| compound | symmetry | system | functional | remark | result |
|---|---|---|---|---|---|
| Ge-for-Al substitution in the Mo(110)/a-Al2O3/Mo(110) stack (excess O: 6.2 nm⁻²) | - | 2.4 Å from the electrode's outermost atomic layer at interface 1, bonded to 5 O, 8.9×10¹³ cm⁻² | DFT-PBEsol | one site in one model; includes a wider rearrangement of the stack; not checked against measurements | formation energy at the electrode's Fermi level (against Ge and fcc Al) 3.28 eV |
| product complex of the gas-phase protolysis WH2Cp2 + HBr → WH2CpBr + CpH | - | total electron spin 0 | ωB97M-V//ωB97X-D3(BJ) | not checked against measurements | ΔH_298 with respect to the isolated reactants -15.7 kJ mol⁻¹ |
| organosilicate glass (SiCOH) with CH3/Si = 1/3 (Si30C10O55H30 model) | - | reaction Si-O + HBr → Si-Br + H-O of one molecule with one Si-O bond, one bond chosen as representative, 1.61 Å long, coordination 4 O at the attacked Si and 2 Si at the leaving O, angle at that O 138° | rev-vdW-DF2 on r2SCAN+rVV10 geometries | barely checked against measurements; the glass is a bond-switching model; probably about 0.2 eV too low, to judge by coupled cluster on molecules | saddle-point energy (isolated molecule + pristine glass taken as zero) 1.54 eV; E_a (from the molecule's lowest state next to the bond) 2.01 eV |
| H interstitial near the interfaces of HfO2 on SiO2 on Si(110) | - | 1.2 Å into the Si from interface 1, the upper (110) face of Si against SiO2, bonded to 1 O at charge +1, bonded to 1 Si at charge -1 | DFT-HSE06 | one site in one model; a metastable level; its depth differs with its charge; this method missed its lab check | defect level (+1/0) above E_V of silicon 1.03 eV; depth of the (+1/0) transition level below the Si conduction band edge 0.10 eV; (+1/0) charge transition level above the a-SiO2 VBM 4.57 eV; E_c − E(+1/0), amorphous SiO2 2.91 eV; (+1/0) charge transition level above the a-HfO2 VBM 3.88 eV; E_c − E(+1/0), amorphous HfO2 1.67 eV |
| bare rutile SnO2(110) slab | - | etch step *SnF + HF(g) → *SnF-F + H (on 1 O) (HF splitting its H-F bond; once the site has reacted with 1 HF), 1.29 nm² surface cell | RPBE//r2SCAN+rVV10 | not checked against measurements; a barrierless path may exist; a higher saddle may lie on the way; sensitive to the slab's thickness | ΔE‡ relative to the adsorbed reactants 0.76 eV; relative TS energy (separated reactants = 0) 0.21 eV; reverse barrier height 0.26 eV |
| aqueous-phase rupture of the Si–O linkage by HF in aluminum silicate modeled as the cluster SiF3-OAl(OH)2(H2O) | - | associative attack at 1 molar etchant, with 3 more water molecules included explicitly | PBE0-D3(BJ)/SMD//B3LYP-D4 | this method missed its lab check; the change with temperature is unreliable; the metal has fewer neighbors than in many solids, so may react far more easily than its film; the metal may hold too few waters; forms with a further bridge, which can be much lower, were left out | log10 of the Eyring rate constant per bond (s⁻¹) at 80 °C and 1 M etchant 5.1 |
| SiFN(CH3)2_ad → N(CH3)2_ad + SiF_ad on ZrSi2(021) (Si-term., c < a < b) | - | - | RPBE//rev-vdW-DF2 | - | activation barrier relative to the adsorbed reactant 0.65 eV |
| AlAs | - | defect pair of As-site O and an interstitial H atom, charge +2, Cs symmetry, local vibrational mode: the 3rd highest of 7, a bend or wag of H across its bond to O | PBEsol at r2SCAN's lattice | - | vibrational wavenumber in the harmonic approximation using a cell with 64 sites and a single k point 557 cm⁻¹ |
| Si on C's site near the interface of nitrided SiO2 on the polar faces of 4H-SiC | - | 3.1 Å into the 4H-SiC from interface 2, the C face, (000-1), of 4H-SiC against nitrided SiO2, at a site bonded to 4 Si | DFT-HSE06 | one site in one model; not converged with the cell's size; a broken-symmetry spin state; this method missed its lab check | spacing of the (q/q−1) and (q+1/q) charge transition levels, U_eff = ε(q/q−1) − ε(q+1/q), at q = +1 0.24 eV |
| c-BN | - | defect pair of B-site Si and a B vacancy defect, charge -1, spin 1/2, about Cs symmetry, nucleus: N with 3 B at 1.52 Å, with the most spin | DFT-HSE06 | - | isotropic hyperfine parameter A_iso of ¹⁴N 55.8 MHz; ¹⁴N anisotropic hyperfine constant b (A∥ = a + 2b) 38.0 MHz; ¹⁴N quadrupole coupling constant e²qQ/h 2.92 MHz; asymmetry of the EFG tensor 0.01; spin density integrated over the atom's Voronoi cell 0.713 electrons; s-projected spin magnetization within the atom's PAW sphere 0.029 electrons |
| missing nitrogen atom near the interface of Al0.5Ga0.5N coherently grown on GaN(0001) | - | in Al0.5Ga0.5N, 3.5 Å from interface 1 (GaN (0001), Ga face, against Al0.5Ga0.5N), 2 Al + 2 Ga neighbours | DFT-HSE06 | one site in one model; this method missed its lab check | isotropic Ga-69 hyperfine coupling constant of the atom with the largest spin density, charge state 0 1593.9 MHz |
| bixbyite In2O3 | - | defect pair of In-site Mg and O-site N, charge +2, spin 1, on the In site with 6 O at a mean 2.19 Å, about C1 symmetry, nucleus: Mg with 5 O at 1.99 to 2.16 Å and 1 N at 2.33 Å, part of the defect, 2.33 Å from the atom with the most spin | DFT-HSE06 | the isotropic part lacks core polarization | magnesium-25 hyperfine interaction along the principal axis of weakest coupling 1.60 MHz; magnesium-25 hyperfine interaction along the principal axis of second-strongest coupling 1.92 MHz; largest-magnitude principal value of the ²⁵Mg hyperfine tensor 2.23 MHz |
| rhombohedral LaAlO3 | R-3c | Ca on La's site, in its lowest form at each charge | DFT-HSE06 | rough, as the host's stress is far from linear; not checked against measurements | relaxation volume in charge state 0 -1.7 Å^3 |
| bare InAs(110) | - | etch step (*As)(*AsCl)(*Cl)2InCl → the surface without it + InCl3(g) (InCl3 leaving; once the site has reacted with 3 Cl2), 1.57 nm² cell | r2SCAN+rVV10 | not checked against measurements; the products lie above the transition state; the saddle covers only part of the step | activation energy 0.56 eV; max_(i<j) (E_j − E_i) along the reaction path, including desorption 1.59 eV |
| HfZrO4 | Pc, no. 7 | defect pair of Hf-site Ga and an O vacancy defect, O site, 2 Hf + 1 Zr neighbours at a mean 2.11 Å, net moment 1 μB at charge -2 and 0 μB at charge -3 | DFT-HSE06 | it has rearranged away from the named sites; such barriers missed their lab check, and real ones can be far lower | classical e⁻ capture barrier (CCD curve crossing, q_initial = -2) 0.04 eV; Marcus-theory energy barrier to electron capture, initial charge -2 0.05 eV |
| fcc Cu Σ7 (111) twist boundary with Ru | - | 0.86 solutes per nm² of boundary | DFT-PBEsol | the same calculation in r2SCAN missed its lab check; the solute's site lies off the boundary plane | lowest segregation energy E_seg,min with respect to the most stable solute site in bulk Cu (negative if bound) 0.02 eV |